ZrTiV2O8 (C222), -0.5% uniaxial strain along [100] by PBEsol => density of states N(E) averaged over approximately E_F ± 0.4 eV 0.425 states/eV per atom, spin polarisation of the electronic states near the Fermi level 88.70 %, largest local spin magnetic moment μ_spin 0.950 μ_B, E(ε) − E(0) 0.165 meV atom⁻¹, uniaxial normal stress (compression negative) -0.786 GPa
PbSi7C4Ge4 (P3m1) by LDA => density of states N(E) averaged over approximately E_F ± 0.4 eV 0.256 states/eV per atom
RuPtCu2Al8 (C2) by PBEsol => density of states N(E) averaged over approximately E_F ± 0.4 eV 0.451 states/eV per atom
CaMgTe2Se8 (I-4), at 8 GPa by PBE => density of states N(E) averaged over approximately E_F ± 0.4 eV 0.401 states/eV per atom
Zr4Se5S3 (Cm), on the lattice of Mo4Se5S3 by r2SCAN+D3(BJ) => density of states N(E) averaged over approximately E_F ± 0.4 eV 0.364 states/eV per atom
Pb2Ge5Si5 (P3m1) by PBEsol => density of states N(E) averaged over approximately E_F ± 0.4 eV 0.124 states/eV per atom
Ti5Nb2C3N4 (R3m), at 16 GPa by vdW-DF-cx => density of states N(E) averaged over approximately E_F ± 0.4 eV 0.321 states/eV per atom
NaAuO (Pnma), at 8 GPa by r2SCAN => density of states N(E) averaged over approximately E_F ± 0.4 eV 0.142 states/eV per atom
Pb2Si6C7Ge (P3m1), -3.6% biaxial strain in the (0001) plane, other dimensions held by rev-vdW-DF2 => density of states N(E) averaged over approximately E_F ± 0.4 eV 0.173 states/eV per atom, E(ε) − E(0) 40.17 meV atom⁻¹, mean biaxial stress (tension positive) -12.96 GPa
B2 TiZn (Pm-3m) by LDA => density of states N(E) averaged over approximately E_F ± 0.4 eV 0.786 states/eV per atom
Pt4S3Se3Te2 (Pm) by PBE+D3(BJ) (remark: doubtful) => density of states N(E) averaged over approximately E_F ± 0.4 eV 0.254 states/eV per atom
TaW3S8 (Pmm2), +1% biaxial strain in the (010) plane by GFN1-xTB (tight binding) => density of states N(E) averaged over approximately E_F ± 0.4 eV 0.289 states/eV per atom, E(ε) − E(0) 2.493 meV atom⁻¹, mean biaxial stress (tension positive) 2.209 GPa
TaNbV2N4 (Pm) by PBE => density of states N(E) averaged over approximately E_F ± 0.4 eV 0.171 states/eV per atom
Nb3MoS8 (Cm), +2.4% biaxial strain in the (100) plane, other dimensions held by PBE => density of states N(E) averaged over approximately E_F ± 0.4 eV 0.530 states/eV per atom
Mo3ReS8 (P-6m2), +1.6% biaxial strain in the (0001) plane by PBE+D3(BJ) => density of states N(E) averaged over approximately E_F ± 0.4 eV 0.277 states/eV per atom, E(ε) − E(0) 5.534 meV atom⁻¹, mean biaxial stress (tension positive) 3.176 GPa
Hf4Co7Ge6 (Im-3m), +2.4% biaxial strain in the (110) plane by PBEsol (remark: doubtful: the average over energy may be far from the value at the Fermi level itself, and can even change the other way) => density of states N(E) averaged over approximately E_F ± 0.4 eV 0.482 states/eV per atom